{"compound": "TaN(100) (cubic, clean, distorted)", "system": "Si atom (bonded to 2 H and 2 Cl, and to N of the surface) of intact adsorbed SiH2Cl2, adsorbed at an areal density of 0.65/nm²", "method": "PBEsol ΔSCF on r2SCAN+rVV10 geometries", "remark": "its lab check passed, but had no case like this; the thin slab distorts; the surface is metastable, as it has a lower form; the slab is probably too thin, so it may be 0.4 eV off; at best metastable, as a reacted form is lower", "EB(Si 2p3/2) (EF = 0, calibrated to one experimental line) [eV]": 101.96}
{"compound": "HfZrO4", "space_group": "Pc", "system": "Rh on Hf's site, polar orthorhombic phase, Hf and Zr in alternate (001) planes, charge +1, spin 1, about C1 symmetry, nucleus: O with 1 Rh at 1.95 Å, 1 Hf at 2.07 Å and 1 Zr at 2.22 Å, 1.95 Å from the atom with the most spin", "method": "HSE06", "¹⁷O isotropic hyperfine coupling constant [MHz]": -4.46, "anisotropic ¹⁷O hyperfine coupling constant b (A∥ = a + 2b) [MHz]": -5.71, "¹⁷O quadrupolar coupling constant CQ [MHz]": -6.61, "EFG asymmetry parameter η": 0.29, "site spin magnetisation (Voronoi-cell integration) [electrons]": 0.048, "integrated s spin density inside the atomic PAW sphere [electrons]": 0.001}
{"compound": "reaction Al(CH3CH(CH2)CH3)2(iPr-amd)* → Al(CH3CH(CH2)CH3)2* + iPr-amd* on Al-terminated NiAl(100)", "system": "iPr-amd: N,N'-diisopropylacetamidinate", "method": "harmonic transition-state theory on r2SCAN+rVV10//rev-vdW-DF2", "remark": "the same calculation in rev-vdW-DF2 missed its lab check on barriers", "log10(kf/s⁻¹) at 200 °C": 10.3, "log10(kf/s⁻¹) at 300 °C": 10.9, "log10(kf/s⁻¹) at 400 °C": 11.3, "log10 of the site-normalized backward rate constant in s⁻¹ at unit coverages, 300 °C": -0.2, "common logarithm of the reaction probability per molecule striking the surface from the gas at 300 °C": 0.0}
{"compound": "a shorted capacitor of tetragonal (P4mm) PbZr0.5Ti0.5O3 (001) between Rh-ended RhAl(001) electrodes", "system": "16 cation planes thick, ending in (Zr,Ti)O2 below and PbO above, ordered alloy, CsCl-type RhAl strained to fit the film, abrupt single-domain model, polarized toward the top interface, planes counted from the interface that the polarization points away from", "method": "r2SCAN+rVV10", "remark": "not checked against measurements; the electrode is strained by up to 5.2%", "Bader charge averaged over the cations in cation plane 7 [e]": 2.46, "Bader charge averaged over the cations in cation plane 8 [e]": 1.40, "Bader charge averaged over the cations in cation plane 9 [e]": 2.46, "Bader charge averaged over the cations in cation plane 10 [e]": 1.40, "Bader charge averaged over the cations in cation plane 11 [e]": 2.46, "Bader charge averaged over the cations in cation plane 12 [e]": 1.40}
{"compound": "amorphous Al2O3 capacitor with Mo(110) electrodes and 6.2 excess O atoms per nm²", "system": "added Ti atom (bonded to 4 O at 1.87 to 2.00 Å and 2 Mo at 3.02 to 3.37 Å; 2.3 Å into the amorphous Al2O3 from the electrode's outer plane) at Ti on Al's site (2.3 Å into the amorphous Al2O3 from the electrode's outer plane) in a stack", "method": "r2SCAN ΔSCF", "remark": "atoms' shifts narrowly missed their lab check; one small model of the interface; the stack has a lower, rebuilt form; includes a wider rearrangement of the stack; atoms move off their sites; a final state screened by an electron from the metal, up to 1 eV under the poorly screened one; the oxide's binding energies are probably too high", "Ti 2p3/2 core-electron binding energy (CEBE) from the Fermi level, with one-line calibration to experiment [eV]": 455.79}
{"compound": "amorphous phase of In-Ga-Zn-O with 1:3:6 cation stoichiometry", "system": "O atom (bonded to 4 Zn; 3.80 Å from the defect) at an O vacancy (charge 0; the missing O was bonded to 2 Ga and 1 Zn; nearest metals Ga at 1.5 Å, Ga at 1.6 Å, Zn at 2.4 Å, Ga at 3.3 Å and Zn at 3.5 Å)", "method": "LAK on r2SCAN geometries", "remark": "such values missed their lab check; a learned potential made the glass", "C_Q(¹⁷O) [MHz]": 1.65}
{"compound": "hydroxylated monoclinic ZrO2(001) surface (7.5 bridging OH/nm²)", "system": "N atom (in C8H26HfN4; bonded to H, 2 C and Hf) of reacted Hf(NMe2)4 (turned into C8H26HfN4 (with H2 from the slab, on O)), adsorbed at an areal density of 0.93/nm²", "method": "r2SCAN+rVV10", "remark": "other products may be lower", "r(N-H) [Å]": 1.02, "r(N-C) [Å]": 1.48, "r(N-Hf) [Å]": 2.40, "vertical distance above the highest heavy atom of the adsorbate-free surface [Å]": 1.7}
{"compound": "hydroxylated MgO(111) with 13.1 μ-OH per nm²", "system": "etch step *Mg + *OH + HF(g) → *Mg-F + H2O(g) (HF turning OH into H2O), 0.91 nm² supercell", "method": "HSE06-D3(BJ)//r2SCAN+rVV10", "calculated electronic band gap of the thin slab prior to the step, with surface states included [eV]": 3.80, "slab HOMO energy vs. vacuum before the reaction step [eV]": -4.52, "LUMO level of the slab before the etch step (E_vac = 0) [eV]": -0.72, "calculated Eg (thin slab with surface states, after the step, any gaseous product desorbed) [eV]": 3.86, "E_HOMO of the reacted slab (E_vac = 0, any gas product removed) [eV]": -4.82, "slab LUMO energy vs. vacuum after reaction, with any gas-phase product removed [eV]": -0.95}
{"compound": "4H-SiC(11-20), clean before adsorbing 7.5 Cl nm⁻²", "system": "reaction HCl(g) → Cl(surface) + 1/2 H2(g), surface unit cell of 1.07 nm²", "method": "rev-vdW-DF2//r2SCAN+rVV10", "remark": "r2SCAN+rVV10 missed its lab check on metals", "cumulative average reaction energy up to this coverage, starting from zero [eV]": -1.21}
{"compound": "amorphous phase of In-Ga-Zn-O with 2:3:1 cation stoichiometry", "system": "O atom (bonded to 2 In, 1 Ga and 1 Zn; 3.45 Å from the defect) at interstitial H (charge -1; as H on metal; nearest metals In at 1.8 Å, In at 2.1 Å, Ga at 2.7 Å, Ga at 2.8 Å and In at 3.2 Å)", "method": "r2SCAN", "remark": "such values missed their lab check; a learned potential made the glass; the structure isn't a minimum in HSE06; usually not the lowest form at this charge; includes a lasting rearrangement of the glass", "C_Q(¹⁷O) [MHz]": 3.36, "EFG asymmetry parameter η": 0.55}
{"compound": "deposition of solid W from gaseous W(CO)6 and HCHO by W(CO)6 + 18 HCHO → W + 6 C2H6 + 12 CO2, with all other species gaseous", "method": "ωB97M(2) with measured sublimation enthalpies", "remark": "the same calculation in ωB97M-V missed its lab check", "enthalpy of reaction at 298 K [eV]": -24.00}
{"compound": "orthorhombic AlCu3", "space_group": "Pmmn, orthorhombic", "system": "unsupported (100) film with a thickness of 0.63 nm, made, with a the shorter of a and b, 3 atomic layers, 300 K, current flowing along [001]", "method": "RPBE on rescaled r2SCAN geometries", "remark": "not checked against measurements", "ballistic conductance per unit width G/W [G₀/nm]": 7.89, "ballistic conductance normalised to cross-sectional area [×10¹⁵ S/m²]": 0.951, "(G_bal/A)/(G_bal/A)_bulk": 1.02, "conductivity relative to bulk at the same constant relaxation time": 0.990}
{"compound": "bixbyite diindium trioxide", "system": "vanadium dopant on an In site, charge +1, spin 1/2, on the In site with 6 O at a mean 2.19 Å, about C2 symmetry, nucleus: In with 6 O at 2.11 to 2.26 Å, 3.83 Å from the atom with the most spin, mean of 2 alike", "method": "HSE06", "remark": "the isotropic part lacks core polarization", "indium-115 isotropic HFC constant [MHz]": 17.9, "¹¹⁵In anisotropic HF coupling A_aniso (A∥ = A_iso + 2A_aniso) [MHz]": 0.55}
{"compound": "diffusion of the pair of substitutional B and a vacancy on Si sites along the (114)[1-10] symmetric tilt grain boundary in C11b WSi2", "method": "RPBE", "remark": "not checked against measurements", "migration barrier along [1-10] [eV]": 1.19, "migration barrier along [22-1] [eV]": 2.42, "excess migration barrier over bulk for the easiest direction [eV]": 0.55, "migration barrier in the easiest direction minus the bulk's, plus the segregation energy [eV]": -2.18}
{"compound": "a-GaZnO (Ga:Zn = 2:1)", "system": "O atom (bonded to 1 Ga and 2 Zn; 3.90 Å from the defect) at interstitial H (charge -1; as H on metal; nearest metals Ga at 1.6 Å, Zn at 1.8 Å, Ga at 3.0 Å, Ga at 3.1 Å and Ga at 3.2 Å)", "method": "HSE06 on r2SCAN geometries", "remark": "such values missed their lab check; a learned potential made the glass; usually not the lowest form at this charge; includes a lasting rearrangement of the glass", "C_Q(¹⁷O) [MHz]": 3.97}
{"compound": "Ga vacancy near the SiO2/GaN interface, polar faces", "system": "depth 3.9 Å in GaN, interface 2 = N-polar (000-1) GaN meeting SiO2, 4 N nearest neighbours", "method": "HSE06", "remark": "one site in one model; this method missed its lab check", "isotropic 14N hyperfine parameter at the most spin-polarized atom in charge state 0 [MHz]": 11.7}
{"compound": "AbbA CaB-stacked parallel CdCl2-on-GaSe heterobilayer", "system": "stacking order: bottom → top, anions: uppercase, in-plane lattices: strained to match", "method": "rev-vdW-DF2 with spin-orbit coupling", "remark": "not checked against measurements", "E_VBM relative to the top-surface vacuum level, at k = Γ + 0.25(K − Γ) [eV]": -5.904, "contribution of layer 1 from the bottom to the valence band maximum [%]": 96, "contribution of layer 2 from the bottom to the valence band maximum [%]": 4, "CBM energy at the Γ point referenced to the top-surface vacuum level [eV]": -4.364, "layer 1 character of the conduction-band minimum (bottom layer = 1) [%]": 53, "layer 2 character of the conduction-band minimum (bottom layer = 1) [%]": 47}
{"compound": "gaseous OMCTS", "system": "name: octamethylcyclotetrasiloxane", "method": "binary-encounter-Bethe (BEB) theory on G0W0 levels//ωB97X-D3(BJ)", "remark": "not checked against measurements", "energy of the electron-impact ionisation cross-section maximum [eV]": 74}
{"compound": "N on O's site near the interface of amorphous Al2O3 on amorphous InGaZn4O7", "system": "6.4 Å into the amorphous InGaZn4O7 from interface 1, at a site bonded to 1 Ga + 1 In + 2 Zn", "method": "HSE06", "remark": "one site in one model; a nearby site is lower; a lower state of another sort isn't counted; includes a wider rearrangement of the stack; not converged with the cell's size; this method missed its lab check; includes rebonding", "configuration-coordinate difference ΔQ between the +5 and +2 charge states [amu^½ Å]": 27.0}
{"compound": "hexagonal AlCTa2", "space_group": "P63/mmc, hexagonal", "system": "Li diffusion by exchange with a vacancy, substitutional on the Al site, paired with V_Al", "method": "r2SCAN", "local magnetic moment on Li in the most stable configuration [μB]": 0, "relaxation volume in the lowest-energy state [Å³]": 0.6, "minimum Li-Ta distance in the ground state [Å]": 2.86, "minimum Li-Al distance in the ground state [Å]": 3.00}
{"compound": "bond scission in SiH2F2* yielding SiHF2* + H* on Si-terminated HfSi(210) (axes chosen so that b < c < a)", "method": "optB88-vdW//rev-vdW-DF2", "remark": "the same calculation in rev-vdW-DF2 missed its lab check", "activation barrier relative to the adsorbed reactant [eV]": 0.30, "transition-state energy relative to the gas-phase reactant [eV]": -1.00}
{"compound": "zinc-blende GaP", "space_group": "F-43m", "system": "Ir on Ga's site, net spin 0 μB at charge +2 and 1 μB at charge +1", "method": "r2SCAN + one-dimensional multiphonon theory with HSE06 coupling", "remark": "such values missed their lab check badly, and real capture can be far faster", "σp(T = 300 K) for direct multiphonon capture of a hole at a defect of charge +1 [cm²]": 4.6e-16}
{"compound": "GaN(10-10) with one NH2 on each surface Ga atom and one H on each surface N atom", "system": "C atom (in C6H18HfN3; bonded to 3 H and N; one of 6 alike) of the adsorbed product of the step N-H* + Hf(NMe2)4 → N-Hf(NMe2)3* + HNMe2, adsorbed at an areal density of 1.01/nm²", "method": "r2SCAN ΔSCF on r2SCAN+rVV10 geometries", "remark": "not checked against measurements; the product may have lower forms", "C 1s CLS referenced to C bonded to 3 H and N in free Hf(NMe2)4, average of 8 like atoms [eV]": -1.53, "initial-state term of the C 1s BE shift, ref. C bonded to 3 H and N in gaseous Hf(NMe2)4 (average of 8 such atoms) [eV]": -0.51, "final-state relaxation contribution to the C 1s BE shift with respect to C bonded to 3 H and N in the gas-phase tetrakis(dimethylamido)hafnium molecule, averaged over 8 such atoms [eV]": -1.02}
{"compound": "cubic CoSi2 (cobalt disilicide)", "space_group": "Fm-3m, cubic", "system": "interstitial H atom, additional low-energy H_i geometry, neighbours Si ×2 and Co ×2, nearest pristine-lattice Si site at 1.33 Å", "method": "r2SCAN", "H LVM energy (lowest of 3 modes, fixed host) [meV]": 45, "second-lowest of the three local vibrational mode energies of H (host atoms fixed) [meV]": 67, "highest vibrational mode energy ħω of H (host atoms fixed) [meV]": 238}